Simulation summary

Within r2SCAN+rVV10, In1 La2 Sb1 [Cmcm] is found to have a unscreened plasma energy of free electrons of 1.95 eV, a least unscreened plasma energy over polarisations of 0.74 eV, a lowest plasmon of 12.25 eV, a sunlight absorbed by an opaque piece of 58 %, a daylight through a 10 nm film of 33 % and a width of hyperbolic range of 0.00 eV.
Within DFT-r2SCAN, Ir1 La2 Zn2 [C2/m] is found to have a unscreened plasma energy of free electrons of 3.17 eV, a least unscreened plasma energy over polarisations of 2.77 eV, a lowest plasmon of 12.39 eV, a plasmonic quality −ε1/ε2 at 633 nm of 0.10, a sunlight absorbed by an opaque piece of 41 % and a daylight through a 10 nm film of 28 %.
Within DFT-r2SCAN, Al1 Au4 Mg5 [P4/mmm] is found to have a unscreened plasma energy of free electrons of 7.82 eV, a least unscreened plasma energy over polarisations of 7.40 eV, a lowest plasmon of 8.98 eV, a plasmonic quality −ε1/ε2 at 633 nm of 2.3, a sunlight absorbed by an opaque piece of 14 % and a daylight through a 10 nm film of 23 %.
O4 Pd1 Sr2 [I4/mmm] was studied in DFT-r2SCAN, where its unscreened plasma energy of free electrons equals 2.22 eV, its least unscreened plasma energy over polarisations equals 0.23 eV, its lowest plasmon equals 11.32 eV, its sunlight absorbed by an opaque piece equals 73 %, its daylight through a 10 nm film equals 77 % and its width of hyperbolic range equals 0.35 eV.
Rh7In3 [C2/m] was studied in DFT-r2SCAN, where its unscreened plasma energy of free electrons equals 3.34 eV, its least unscreened plasma energy over polarisations equals 2.71 eV, its plasmonic quality −ε1/ε2 at 633 nm equals 0.50, its sunlight absorbed by an opaque piece equals 31 %, its daylight through a 10 nm film equals 19 % and its width of hyperbolic range equals 0.00 eV.
Within DFT-r2SCAN, B1 Eu1 Pt4 [P6/mmm] is found to have a unscreened plasma energy of free electrons of 3.59 eV, a least unscreened plasma energy over polarisations of 3.05 eV, a plasmonic quality −ε1/ε2 at 633 nm of 0.07, a sunlight absorbed by an opaque piece of 40 %, a daylight through a 10 nm film of 24 % and a mean interband ε2 from 800 to 2500 nm of 40.
Within DFT-r2SCAN, Cu1 Zn3 [Pmmn] is found to have a unscreened plasma energy of free electrons of 9.13 eV, a least unscreened plasma energy over polarisations of 8.91 eV, a lowest plasmon of 12.45 eV, a sunlight absorbed by an opaque piece of 25 %, a daylight through a 10 nm film of 17 % and a width of hyperbolic range of 0.00 eV.
Pd1 Pt9 Ti2 [P4/mmm] was studied in DFT-r2SCAN, where its unscreened plasma energy of free electrons equals 4.35 eV, its least unscreened plasma energy over polarisations equals 3.13 eV, its plasmonic quality −ε1/ε2 at 633 nm equals 0.08, its sunlight absorbed by an opaque piece equals 33 %, its daylight through a 10 nm film equals 11 % and its width of hyperbolic range equals 0.00 eV.
Within DFT-r2SCAN, Au2 Ga1 Ge1 [R3m] is found to have a unscreened plasma energy of free electrons of 7.64 eV, a least unscreened plasma energy over polarisations of 7.39 eV, a lowest plasmon of 11.35 eV, a plasmonic quality −ε1/ε2 at 633 nm of 1.5, a sunlight absorbed by an opaque piece of 19 % and a daylight through a 10 nm film of 18 %.
Within DFT-r2SCAN, Au6 Pd1 Zn5 [Cmmm] is found to have a unscreened plasma energy of free electrons of 7.21 eV, a least unscreened plasma energy over polarisations of 6.99 eV, a plasmonic quality −ε1/ε2 at 633 nm of 1.3, a sunlight absorbed by an opaque piece of 22 %, a daylight through a 10 nm film of 35 % and a width of hyperbolic range of 0.00 eV.
Cm₃CoAl₃Ge₂ [P-62m] was studied in DFT-r2SCAN, where its unscreened plasma energy of free electrons equals 2.35 eV, its least unscreened plasma energy over polarisations equals 2.13 eV, its lowest plasmon equals 15.08 eV, its sunlight absorbed by an opaque piece equals 49 %, its daylight through a 10 nm film equals 19 % and its width of hyperbolic range equals 0.00 eV.
Within DFT-r2SCAN, Ag5 Ga2 Sr1 [Immm] is found to have a unscreened plasma energy of free electrons of 5.51 eV, a least unscreened plasma energy over polarisations of 4.56 eV, a lowest plasmon of 8.11 eV, a plasmonic quality −ε1/ε2 at 633 nm of 1.2, a sunlight absorbed by an opaque piece of 26 % and a daylight through a 10 nm film of 37 %.
Within DFT-r2SCAN, Al1 Mo1 Nb1 Ti1 [P4mm] is found to have a unscreened plasma energy of free electrons of 2.94 eV, a least unscreened plasma energy over polarisations of 2.70 eV, a lowest plasmon of 20.05 eV, a sunlight absorbed by an opaque piece of 40 %, a daylight through a 10 nm film of 13 % and a width of hyperbolic range of 0.00 eV.
SrCuAl3 [I4mm] was studied in DFT-r2SCAN, where its unscreened plasma energy of free electrons equals 5.65 eV, its least unscreened plasma energy over polarisations equals 5.57 eV, its lowest plasmon equals 12.72 eV, its plasmonic quality −ε1/ε2 at 633 nm equals 0.09, its sunlight absorbed by an opaque piece equals 38 % and its daylight through a 10 nm film equals 25 %.
Within DFT-r2SCAN, Ca1 Cu3 Sc2 [P4/mmm] is found to have a unscreened plasma energy of free electrons of 4.76 eV, a least unscreened plasma energy over polarisations of 3.08 eV, a lowest plasmon of 12.13 eV, a plasmonic quality −ε1/ε2 at 633 nm of 0.52, a sunlight absorbed by an opaque piece of 39 % and a daylight through a 10 nm film of 51 %.
Within DFT-r2SCAN, Ag2 S6 Sb3 [C2/m] is found to have a unscreened plasma energy of free electrons of 2.77 eV, a least unscreened plasma energy over polarisations of 2.45 eV, a lowest plasmon of 0.83 eV, a width of clear window above plasmon of 0.00 eV, a sunlight absorbed by an opaque piece of 60 % and a daylight through a 10 nm film of 31 %.
Within DFT-r2SCAN, Ti3Fe4Zn [P4/mmm] is found to have a unscreened plasma energy of free electrons of 4.34 eV, a lowest plasmon of 15.21 eV, a sunlight absorbed by an opaque piece of 42 %, a daylight through a 10 nm film of 25 %, a width of hyperbolic range of 0.00 eV and a mean interband ε2 from 800 to 2500 nm of 39.
Ag1 Au7 Ba2 [P-4m2] was studied in DFT-r2SCAN, where its unscreened plasma energy of free electrons equals 3.70 eV, its least unscreened plasma energy over polarisations equals 2.74 eV, its plasmonic quality −ε1/ε2 at 633 nm equals 0.59, its sunlight absorbed by an opaque piece equals 42 %, its daylight through a 10 nm film equals 43 % and its width of hyperbolic range equals 0.00 eV.
Within r2SCAN+U, Ca1 Cr4 O8 [R-3m] is found to have a unscreened plasma energy of free electrons of 1.29 eV, a least unscreened plasma energy over polarisations of 0.16 eV, a lowest plasmon of 9.66 eV, a sunlight absorbed by an opaque piece of 84 %, a daylight through a 10 nm film of 93 % and a width of hyperbolic range of 0.11 eV.
Within DFT-r2SCAN, As4 Cu3 La2 Pt1 [P-4m2] is found to have a unscreened plasma energy of free electrons of 4.08 eV, a least unscreened plasma energy over polarisations of 2.10 eV, a lowest plasmon of 14.94 eV, a sunlight absorbed by an opaque piece of 46 %, a daylight through a 10 nm film of 23 % and a width of hyperbolic range of 0.00 eV.
Within DFT-r2SCAN, Ca1 In6 Ir1 [P4/mmm] is found to have a unscreened plasma energy of free electrons of 5.08 eV, a lowest plasmon of 12.06 eV, a sunlight absorbed by an opaque piece of 38 %, a daylight through a 10 nm film of 18 %, a width of hyperbolic range of 0.00 eV and a mean interband ε2 from 800 to 2500 nm of 31.
Within r2SCAN+rVV10, Hf3 Te4 [P6₃/m] is found to have a unscreened plasma energy of free electrons of 1.90 eV, a least unscreened plasma energy over polarisations of 1.41 eV, a lowest plasmon of 17.87 eV, a sunlight absorbed by an opaque piece of 58 %, a daylight through a 10 nm film of 45 % and a width of hyperbolic range of 0.00 eV.
Au3 Ga4 Ge1 La2 [P-4m2] was studied in DFT-r2SCAN, where its unscreened plasma energy of free electrons equals 4.42 eV, its least unscreened plasma energy over polarisations equals 2.97 eV, its lowest plasmon equals 12.94 eV, its plasmonic quality −ε1/ε2 at 633 nm equals 0.13, its sunlight absorbed by an opaque piece equals 39 % and its daylight through a 10 nm film equals 23 %.
La2Ir3GaGe4 [P-4m2] was studied in DFT-r2SCAN, where its unscreened plasma energy of free electrons equals 4.15 eV, its least unscreened plasma energy over polarisations equals 2.34 eV, its lowest plasmon equals 15.88 eV, its plasmonic quality −ε1/ε2 at 633 nm equals 0.24, its sunlight absorbed by an opaque piece equals 43 % and its daylight through a 10 nm film equals 35 %.
Cu1 In3 Mg3 Rh2 [P-62m] was studied in DFT-r2SCAN, where its unscreened plasma energy of free electrons equals 5.00 eV, its least unscreened plasma energy over polarisations equals 4.67 eV, its lowest plasmon equals 12.79 eV, its plasmonic quality −ε1/ε2 at 633 nm equals 0.82, its sunlight absorbed by an opaque piece equals 30 % and its daylight through a 10 nm film equals 29 %.
Within DFT-r2SCAN, Au4 In1 Ti3 [P4/mmm] is found to have a unscreened plasma energy of free electrons of 4.19 eV, a least unscreened plasma energy over polarisations of 3.54 eV, a lowest plasmon of 11.62 eV, a plasmonic quality −ε1/ε2 at 633 nm of 0.20, a sunlight absorbed by an opaque piece of 42 % and a daylight through a 10 nm film of 29 %.
Ba1 Ga2 Si2 [Pnma] was studied in DFT-r2SCAN, where its unscreened plasma energy of free electrons equals 1.67 eV, its least unscreened plasma energy over polarisations equals 1.06 eV, its lowest plasmon equals 12.48 eV, its sunlight absorbed by an opaque piece equals 51 %, its daylight through a 10 nm film equals 14 % and its width of hyperbolic range equals 0.00 eV.
Co1 Mn3 [Immm] was studied in DFT-r2SCAN, where its unscreened plasma energy of free electrons equals 3.08 eV, its least unscreened plasma energy over polarisations equals 2.70 eV, its lowest plasmon equals 14.61 eV, its sunlight absorbed by an opaque piece equals 46 %, its daylight through a 10 nm film equals 16 % and its width of hyperbolic range equals 0.00 eV.
Within DFT-r2SCAN, Ir1 Sn6 Y2 [Cmmm] is found to have a unscreened plasma energy of free electrons of 4.32 eV, a least unscreened plasma energy over polarisations of 3.17 eV, a lowest plasmon of 14.10 eV, a sunlight absorbed by an opaque piece of 42 %, a daylight through a 10 nm film of 26 % and a width of hyperbolic range of 0.00 eV.
P1 Sn1 Y2 [R-3m] was studied in r2SCAN+rVV10, where its unscreened plasma energy of free electrons equals 3.66 eV, its least unscreened plasma energy over polarisations equals 2.27 eV, its lowest plasmon equals 15.25 eV, its sunlight absorbed by an opaque piece equals 50 %, its daylight through a 10 nm film equals 40 % and its width of hyperbolic range equals 0.00 eV.
Within DFT-r2SCAN, Ge1 La3 Pd5 [Imma] is found to have a unscreened plasma energy of free electrons of 2.34 eV, a least unscreened plasma energy over polarisations of 2.02 eV, a lowest plasmon of 10.70 eV, a sunlight absorbed by an opaque piece of 46 %, a daylight through a 10 nm film of 28 % and a width of hyperbolic range of 0.00 eV.
Ni2PdBi4 [C2/m] was studied in DFT-r2SCAN, where its unscreened plasma energy of free electrons equals 4.64 eV, its least unscreened plasma energy over polarisations equals 3.32 eV, its lowest plasmon equals 15.46 eV, its plasmonic quality −ε1/ε2 at 633 nm equals 0.45, its sunlight absorbed by an opaque piece equals 33 % and its daylight through a 10 nm film equals 23 %.